## lithium hafnium zirconium selenide Li3HfZr2Se6 (space group P-31m, trigonal)
rSCAN results
remark: doubtful: it includes the strain energy of another functional's geometry
energy of mixing from LiZrSe2 and LiHfSe2 in the P-3m1 structure: -1.911 meV/atom